Computed values

low clinoenstatite MgSiO3, +1.6% biaxial strain in (010), no Poisson relaxation
functional: GGA-PBEsol
energy relative to the unstrained cell: 4.550 meV/atom
mean in-plane stress, positive in tension: 4.132 GPa

YCu4Al8 (I4/mmm), +1.5% biaxial strain in the (001) plane
functional: PET-OMAD-S (machine-learned potential)
energy relative to the unstrained cell: 3.732 meV/atom
mean in-plane stress, positive in tension: 2.605 GPa

hexagonal In2TeSe (P-6m2), (0001) in-plane biaxial strain of +1.5%
functional: r2SCAN+D3(BJ)
energy relative to the unstrained cell: 3.222 meV/atom
mean in-plane stress, positive in tension: 1.048 GPa

orthorhombic TlGaPAs (Pmm2), uniaxially strained by +2% along [001]
functional: PET-MAD-S 1.6 (machine-learned potential)
energy relative to the unstrained cell: 1.885 meV/atom
uniaxial stress, positive in tension: 1.230 GPa

orthorhombic IrCu3Al8 (C222), (010) in-plane biaxial strain of +1.5%
functional: PET-OMAD-S (machine-learned potential)
energy relative to the unstrained cell: 3.013 meV/atom
mean in-plane stress, positive in tension: 2.091 GPa

orthorhombic BaSrTi2O6 (Amm2), (001) in-plane biaxial strain of +1.5%
functional: GGA-PBE
energy relative to the unstrained cell: 3.678 meV/atom
mean in-plane stress, positive in tension: 3.280 GPa

Se (P3121), +2% biaxial strain in the (0001) plane, other dimensions held
functional: LDA
energy relative to the unstrained cell: 3.099 meV/atom
mean in-plane stress, positive in tension: 1.164 GPa

monoclinic CoPd2NiGe4 (Pm), (001) in-plane biaxial strain of -1%
functional: MACE-MPA-0 (machine-learned potential)
energy relative to the unstrained cell: 1.628 meV/atom
mean in-plane stress, positive in tension: -1.753 GPa

monoclinic Ga3B3N5As (Cm), uniaxially strained by +2.4% along [100]
functional: GGA-PBE
energy relative to the unstrained cell: 2.508 meV/atom
uniaxial stress, positive in tension: 2.915 GPa

orthorhombic Zn3PSb (Pmm2), +2.4% biaxial strain in (001), no Poisson relaxation
functional: LDA
remark: doubtful
energy relative to the unstrained cell: 10.81 meV/atom

MnFeCo3Ni3 (R-3m), +1.5% biaxial strain in the (0001) plane, other dimensions held
functional: GGA-PBEsol
remark: doubtful
energy relative to the unstrained cell: 6.909 meV/atom

monoclinic Ge5Si3 (Cm), (001) in-plane biaxial strain of +2%
functional: PET-MAD-S 1.6 (machine-learned potential)
energy relative to the unstrained cell: 8.041 meV/atom
mean in-plane stress, positive in tension: 2.828 GPa